According to PBEsol, BLiO4Si in I-4, tetragonal ((001) plane strained biaxially by +0.8%) has a (001) out-of-plane strain of -0.690 %.
At the PBEsol level, B2 YZn in Pm-3m (-1% biaxial strain in the (001) plane) (remark: doubtful) shows a (001) out-of-plane strain of 1.050 %.